DFT results

At the DFT-r2SCAN level, Ga2Ta3 (P4/mbm) shows a critical temperature T_c (Coulomb pseudopotential μ* = 0.10) of 0.00 K and a critical temperature T_c (Coulomb pseudopotential μ* = 0.16) of 0.00 K.
At the DFT-r2SCAN level, Zr5SiSb3 (P63/mcm) shows a critical temperature T_c (Coulomb pseudopotential μ* = 0.10) of 0.30 K and a critical temperature T_c (Coulomb pseudopotential μ* = 0.16) of 0.00 K.
According to PBEsol+SOC, BaPt2 (Fd-3m) has a critical temperature T_c (Coulomb pseudopotential μ* = 0.10) of 0.15 K and a critical temperature T_c (Coulomb pseudopotential μ* = 0.16) of 0.00 K.
At the PBEsol+SOC level, half-Heusler SnAuMg (F-43m) shows a critical temperature T_c (Coulomb pseudopotential μ* = 0.10) of 0.00 K and a critical temperature T_c (Coulomb pseudopotential μ* = 0.16) of 0.00 K.
According to DFT-r2SCAN, Pd2YSi2 (I4/mmm) has a critical temperature T_c (Coulomb pseudopotential μ* = 0.10) of 0.50 K and a critical temperature T_c (Coulomb pseudopotential μ* = 0.16) of 0.00 K.
According to DFT-r2SCAN, CuGe (P63/mmc) has a critical temperature T_c (Coulomb pseudopotential μ* = 0.10) of 2.6 K and a critical temperature T_c (Coulomb pseudopotential μ* = 0.16) of 1.1 K.
According to DFT-r2SCAN, TlPt5Si (P4/mmm) has a critical temperature T_c (Coulomb pseudopotential μ* = 0.10) of 0.15 K and a critical temperature T_c (Coulomb pseudopotential μ* = 0.16) of 0.00 K.
According to PBEsol+SOC, Sn2Ag2Ca2Ba (R-3m) has a critical temperature T_c (Coulomb pseudopotential μ* = 0.10) of 0.00 K and a critical temperature T_c (Coulomb pseudopotential μ* = 0.16) of 0.00 K.
At the DFT-r2SCAN level, Al7Ag2Ca3 (R-3m) shows a critical temperature T_c (Coulomb pseudopotential μ* = 0.10) of 0.29 K and a critical temperature T_c (Coulomb pseudopotential μ* = 0.16) of 0.00 K.
According to PBEsol+SOC, dihafnium nitride (P-3m1) has a critical temperature T_c (Coulomb pseudopotential μ* = 0.10) of 4.6 K and a critical temperature T_c (Coulomb pseudopotential μ* = 0.16) of 2.1 K.
At the DFT-r2SCAN level, IrLaAs (I41md) shows a critical temperature T_c (Coulomb pseudopotential μ* = 0.10) of 5.0 K and a critical temperature T_c (Coulomb pseudopotential μ* = 0.16) of 2.9 K.
According to PBEsol+SOC, Heusler AlHfCu2 (Fm-3m) has a critical temperature T_c (Coulomb pseudopotential μ* = 0.10) of 0.14 K and a critical temperature T_c (Coulomb pseudopotential μ* = 0.16) of 0.00 K.
At the DFT-r2SCAN level, RuCaAsF (P4/nmm) shows a critical temperature T_c (Coulomb pseudopotential μ* = 0.10) of 0.00 K and a critical temperature T_c (Coulomb pseudopotential μ* = 0.16) of 0.00 K.
At the DFT-r2SCAN level, V2B3 (Cmcm) shows a critical temperature T_c (Coulomb pseudopotential μ* = 0.10) of 0.40 K and a critical temperature T_c (Coulomb pseudopotential μ* = 0.16) of 0.00 K.
According to DFT-r2SCAN, NiNbAs2 (Pnma) has a critical temperature T_c (Coulomb pseudopotential μ* = 0.10) of 0.11 K and a critical temperature T_c (Coulomb pseudopotential μ* = 0.16) of 0.00 K.
At the DFT-r2SCAN level, InPtLi2 (F-43m) shows a critical temperature T_c (Coulomb pseudopotential μ* = 0.10) of 0.44 K and a critical temperature T_c (Coulomb pseudopotential μ* = 0.16) of 0.00 K.
At the DFT-r2SCAN level, YGe2 (Cmmm) shows a critical temperature T_c (Coulomb pseudopotential μ* = 0.10) of 2.3 K and a critical temperature T_c (Coulomb pseudopotential μ* = 0.16) of 0.98 K.
According to DFT-r2SCAN, Ni2LaGeAs (P4/nmm) has a critical temperature T_c (Coulomb pseudopotential μ* = 0.10) of 0.93 K and a critical temperature T_c (Coulomb pseudopotential μ* = 0.16) of 0.20 K.
According to PBEsol+SOC, Al4GaAu3La2 (P-4m2) has a critical temperature T_c (Coulomb pseudopotential μ* = 0.10) of 0.33 K and a critical temperature T_c (Coulomb pseudopotential μ* = 0.16) of 0.00 K.
At the PBEsol+SOC level, Ga3PtBa4 (Pmm2) shows a critical temperature T_c (Coulomb pseudopotential μ* = 0.10) of 3.5 K and a critical temperature T_c (Coulomb pseudopotential μ* = 0.16) of 2.1 K.
At the DFT-r2SCAN level, Zn3LaGe (Cmcm) shows a critical temperature T_c (Coulomb pseudopotential μ* = 0.10) of 0.38 K and a critical temperature T_c (Coulomb pseudopotential μ* = 0.16) of 0.00 K.
At the DFT-r2SCAN level, Ta2ZrN (P4/nmm) shows a critical temperature T_c (Coulomb pseudopotential μ* = 0.10) of 3.0 K and a critical temperature T_c (Coulomb pseudopotential μ* = 0.16) of 1.2 K.
According to DFT-r2SCAN, Zr2YN3 (I4/mmm) has a critical temperature T_c (Coulomb pseudopotential μ* = 0.10) of 11 K and a critical temperature T_c (Coulomb pseudopotential μ* = 0.16) of 5.8 K.
According to DFT-r2SCAN, InPtY (P-62m) has a critical temperature T_c (Coulomb pseudopotential μ* = 0.10) of 3.8 K and a critical temperature T_c (Coulomb pseudopotential μ* = 0.16) of 1.8 K.